| formula | space group | system | theory | remark | E_surf [J/m²] |
|---|---|---|---|---|---|
| (10-10)-oriented Ti₆PtGe₂ surface | P-62m | 6.2 Å thin film | DFT-r2SCAN | - | 2.20 |
| (010)-oriented In₃Al₂P₅ surface | Cm | 8.1 Å thin film | PET-MAD-S 1.6 (machine-learned potential) | - | 0.80 |
| (100)-oriented SrMg₂Ag₄ surface | I4/mmm | 14.3 Å thin film | BLYP | doubtful: it includes the strain energy of another functional's geometry | 0.57 |
| (100)-oriented Cd₂SnGeAs₄ surface | I-42m | 5.9 Å thin film | DFT-r2SCAN | - | 0.60 |
| (100)-oriented LaNiCuAl₂ surface | P4/nmm | 8.4 Å thin film | optB86b-vdW | doubtful: it includes the strain energy of another functional's geometry | 1.42 |
| In4AlAs5 | I-4 | (100) surface, 9.5 Å film | MACE-MPA-0+D3(BJ) (machine-learned potential) | - | 0.88 |
| (001)-oriented NaMoF₆ surface | Fm-3m | 12.6 Å thin film | MACE-MPA-0 (machine-learned potential) | - | 0.14 |
| (010)-oriented Sc₃CoAg₂ surface | Cmmm | 20.5 Å thin film | DFT-PBEsol | - | 1.40 |
| (010)-oriented Pb₃SnS₄ surface | C2/m | 10.4 Å thin film | MACE-MPA-0 (machine-learned potential) | - | 0.34 |
| (11-20)-oriented EuCdPb surface | P6₃mc | 7.5 Å thin film | DFT-HSE06 | doubtful: it includes the strain energy of another functional's geometry | 0.68 |
| (100)-oriented Zr₄IrGa surface | I422 | 6.6 Å thin film | DFT-PBEsol | - | 2.06 |
| NiAs-type CoSb | P63/mmc | (11-20) surface, 7.6 Å film | DFT-PBEsol | - | 1.59 |